DFT results

The reaction F* + H2 → H* + HF on TiN(111), with a full layer of F in the places of the next N (0.93 nm² cell) was studied in RPBE//r2SCAN+rVV10 (remark: not checked against measurements), where its ΔE, separated reactants → separated products equals 1.22 eV. O vacancy near the amorphous SiO₂/amorphous InGaZnO₄ interface (model 2) (5.4 Å into the amorphous SiO2 from interface 1, total charge 0, reaction: Si-Si + H2 → Si-H + H-Si) was studied in r2SCAN (remark: one path at one site in one model; may include a change elsewhere in the stack; not checked against measurements), where its forward energy barrier equals 2.11 eV, its reverse energy barrier equals 2.57 eV and its ΔE = E_final − E_initial equals -0.46 eV. Within HSE06, a Sn_Si center in sinoite (Si₂N₂O) (charge -1, spin 1/2, about C1 symmetry, nucleus: Sn with 1 O at 2.02 Å and 3 N at 2.05 to 2.11 Å, part of the defect and with the most spin) (remark: this charge is never the stable one) is found to have a ∫(ρ↑ − ρ↓) dV over the atom's Voronoi cell of 0.441 electrons, a PAW-sphere s spin population of the atom of 0.267 electrons, an atomic p spin population ρp (PAW sphere) of 0.086 electrons, an atomic d spin population ρd (PAW sphere) of 0.027 electrons and a f-projected spin magnetization within the atom's PAW sphere of 0.013 electrons. Within r2SCAN + T-matrix and Boltzmann transport, Ru on Si's site in 3C-SiC (F-43m) (neutral, 1e20 defects/cm³) (remark: this method missed its lab check) is found to have a mean phonon scattering rate at 2 THz due solely to defect-induced IFC changes of 0.033 ns⁻¹, a mean phonon scattering rate at 3 THz due solely to defect-induced IFC changes of 0.19 ns⁻¹, a mean phonon scattering rate at 4 THz due solely to defect-induced IFC changes of 0.76 ns⁻¹, a mean phonon scattering rate at 6 THz due solely to defect-induced IFC changes of 12 ns⁻¹, a mean phonon scattering rate at 8 THz due solely to defect-induced IFC changes of 130 ns⁻¹ and a mean phonon scattering rate at 12 THz due solely to defect-induced IFC changes of 51 ns⁻¹. An Agᵢ center in beta-Si₃N₄ (No. 176) (ground-state configuration in each charge state) was studied in r2SCAN (remark: not checked against measurements), where its trap level Et − Ev (0/1−) equals 3.97 eV, its pressure derivative of the (0/-1) level position above the valence-band maximum equals 2 meV/GPa and its pressure derivative of the (0/-1) level depth below the conduction-band minimum equals 12 meV/GPa. zinc blende Ga0.75Sc0.25N with Lu on 12.5% of the cation sites (stress-free, one quasi-random Ga30Sc12Lu6N48 cell) was studied in LDA (remark: not checked against measurements), where its lattice parameter a equals 4.614 Å. An O atom (bonded to C) of intact adsorbed CO on bare Al(111) (coverage 0.91 per nm²) was studied in PBEsol ΔSCF on r2SCAN+rVV10 geometries (remark: not checked against measurements), where its chemical shift of the oxygen 1s binding energy relative to oxygen bonded to carbon in CO vapour, corrected by adding the work function of the adsorbate-free surface equals -5.97 eV. Within ωB97M-V/SMD//B3LYP-D4 with no outer waters, [Ru(HO₂)₂(H₂O)₄]+ in water (octahedral, doublet, ligand bound by 2 O, protonated at O ×2; ligand, in any protonation state: peroxide) is found to have a Ru–O(ligand) WBI of 0.72, a lowest Wiberg index between ruthenium and an aqua ligand of 0.25 and a maximum ruthenium–water bond order (Wiberg) of 0.31. Cl₂ + Ga(OH)₂(PH₂)(H₂O) → PH₂Cl + GaCl(OH)₂(H₂O) (in water) (un-ionized molecules at 1 M in pure water, without explicit solvation) was studied in r2SCAN-D4/SMD//B3LYP-D4 (remark: checked against only a few measurements), where its free energy of reaction ΔGr (T = 25 °C) equals -268.2 kJ mol⁻¹. A Ni_Si center in cubic Mo₃Si (molybdenum silicide) (No. 223) was studied in PBEsol (remark: not checked against measurements), where its E_f − E_f,min for Ni sites, Mo-rich limit bounded by zero native defect formation energy equals 0.00 eV, its E_f − E_f,min for Ni sites, Si-rich limit bounded by zero native defect formation energy equals 1.18 eV and its relative formation energy of Ni (most stable site = 0) at chemical potentials midway between the two limits equals 0.00 eV. TiO₂ (rutile) ((101) film strained 25% of the way to the lattice of RhO2, space group P21/c, the ideal rutile cell's axes, single domain at 0 K and fixed strain) was studied in PBEsol (remark: the same calculation in r2SCAN+rVV10 missed its lab check; its symmetry isn't settled; undoped rutile TiO2 comes out much too soft), where its large-signal out-of-plane permittivity over ±1 MV/cm equals 352, its induced out-of-plane polarisation at a field of 1 MV/cm equals 31.07 μC cm⁻² and its out-of-plane energy storage density at 1 MV/cm equals 10.77 J/cm³. The etch reaction NiCl2(s) + 2 CH3SH(g) → Ni(SCH3)2(g) + 2 HCl(g) of bulk NiCl2 (R-3m) was studied in RPBE//r2SCAN+rVV10 (remark: only r2SCAN+rVV10 has a lab check's verdict; another spin state is close in energy; its electronic state is in doubt), where its overall energy of reaction per atom etched equals 1.56 eV. Within r2SCAN, Si at the Σ13 (431)[-111] symmetric tilt grain boundary in bcc Mo (one solute atom per 1.01 nm²) (remark: not checked against measurements) is found to have a surface segregation energy from a substitutional site in bulk Mo, solute at its most stable site on either fracture surface (negative if bound) of -1.54 eV. A surface O atom (bonded to H and Ga; donating an H bond to O; level with the surface's top heavy atom) of a-InGaZnO₄ (6.9 OH/nm²) was studied in r2SCAN on r2SCAN+rVV10 geometries (remark: one small patch, and a learned potential made the glass; the surface is metastable, as it has a lower form), where its ground-state QTAIM charge of O equals -1.29 e and its final-state partial charge on O from Bader analysis, including the charge of the core hole equals -0.77 e. gaseous IrCp(CNMe) (name: (cyclopentadienyl)(methyl isocyanide)iridium) was studied in ωB97X-D3(BJ) (remark: a ground state's spin is unsure), where its minimum center–ligand bond length r(Ir–C) equals 1.908 Å, its longest Ir–C distance from the central atom to a ligand equals 2.273 Å and its ∠C–Ir–Cp equals 142 °. a 5-layer stack of WSe2 in AbA CaC AcA BaB AbA stacking (site letters run upward through the stack, cations lowercase and anions uppercase) was studied in optB86b-vdW (remark: not checked against measurements), where its calculated VBM–CBM gap equals 1.06 eV. Within detailed balance with unit sticking on optB88-vdW//rev-vdW-DF2, Al(Me-amd)Cl2 adsorbed on Al/Ir-terminated IrAl(110) (Me-amd: N,N'-dimethylacetamidinate) (remark: the same calculation in rev-vdW-DF2 missed its lab check on binding energies) is found to have a lg(k_des/s⁻¹) at T = 200 °C of -1.0, a lg(k_des/s⁻¹) at T = 300 °C of 2.8 and a lg(k_des/s⁻¹) at T = 400 °C of 5.4. nickel interstitial in methylated silica glass (SiCOH) with two methyls per three silicon atoms (charge q = +1, EF − E_VBM = Eg/2, mean of the per-cell minimum-energy sites) was studied in PBEsol on r2SCAN geometries (remark: not checked against measurements; the glass is a bond-switching model), where its solution energy referenced to bulk Ni equals 3.14 eV and its E_sol (ref. free Ni atom) equals -2.32 eV. the conversion of *cyclo[C(CH₂CH₃)CHCH(O)CHCH] to *EtCp and *O on the (101̄1) facet of Ru was studied in r2SCAN+rVV10//rev-vdW-DF2 (remark: the same calculation in rev-vdW-DF2 missed its lab check), where its transition-state energy relative to the adsorbed reactant equals 0.65 eV. Within scalar-relativistic PBE0, an isolated pair of neutral Ni and Au atoms (lowest electronic state found, relative to the separate atoms) (remark: not checked against measurements) is found to have a potential energy of interaction with the atoms 1.4 Å apart of 25.86 eV, a potential energy of interaction with the atoms 1.5 Å apart of 15.67 eV, a potential energy of interaction with the atoms 1.6 Å apart of 9.006 eV, a potential energy of interaction with the atoms 1.8 Å apart of 1.854 eV, a potential energy of interaction with the atoms 2 Å apart of -1.033 eV and a potential energy of interaction with the atoms 2.2 Å apart of -2.064 eV. Within HSE06, an O vacancy with added F near the interface of amorphous HfO2 on amorphous InGa3Zn2O8 (2.0 Å into the amorphous HfO2 from interface 1) (remark: one site in one model; includes a wider rearrangement of the stack; a lower structure may be missing; not checked against measurements) is found to have an Eb(F) at EF = EV of a-InGa₃Zn₂O₈ (vs. free F atom, Eb > 0 means bound) of 1.18 eV, an energy released on binding a free F atom, with the Fermi level at mid-gap of amorphous InGa₃Zn₂O₈ of 2.61 eV and a fluorine binding energy (positive when bound, relative to the free atom) for EF at the bottom of the conduction band of amorphous InGa₃Zn₂O₈ of 4.04 eV. single Ir atom on free-standing monolayer 1H-WS₂ with one S of the top layer substituted by O was studied in rev-vdW-DF2 on r2SCAN+rVV10 geometries (remark: the same calculation in r2SCAN+rVV10 missed its lab check; a lower state that displaces an atom of the sheet isn't counted), where its binding energy at the global-minimum site with respect to the free atom, positive if bound equals 3.08 eV and its ΔE at the most stable site, relative to an adatom on the defect-free sheet equals 0.00 eV. Within B2GP-PLYP-D3(BJ)//ωB97X-D3(BJ), the gas-phase electron-impact dissociative ionization e + CoH₂F → CoHF⁺ + H + 2e (remark: not checked against measurements; a ground state's spin is unsure; a species has a lower, rearranged form) is found to have a thermochemical threshold at 0 K of 11.42 eV. Within RPBE-D3//r2SCAN+rVV10, MgCp2 adsorbed on α-cristobalite SiO2(101) with 2.4 OSiMe3 and 2.4 OH per nm² (molecular adsorption, coverage 0.61 nm⁻²) (remark: not checked against measurements; one of several forms of this termination) is found to have an adsorption energy E_ads (negative = exothermic) of -0.49 eV.